Simulation summary

With LDA, we obtain for cubic (B1) Al0.75Sc0.25N with 8.33% cation-site Si and 8.33% anion-site C substitution (stress-free, Al32Sc12Si4C4N44 SQS supercell, one configuration) (remark: the same calculation in HSE06 missed its lab check) a theoretical band gap (counting any defect levels) of 1.4 eV. With LDA + Landauer transport, we obtain for fcc Cu Σ5 (210)[001] symmetric tilt grain boundary with Mo segregant (occupying Cu lattice sites, 3.5 solutes per nm²) (remark: the same calculation in r2SCAN missed its lab check on pure metals' clean boundaries; what a magnetic solute adds depends strongly on the functional; the functionals differ on the solute's moment; may not be converged; its magnetic state is unsure) a specific resistance added to the clean boundary's of 0.629 fΩ m², a specific resistance of 0.766 fΩ m², a mean electron reflection probability of 47.1 % and a Landauer conductance per area of 0.6146 ×10¹⁵ S/m².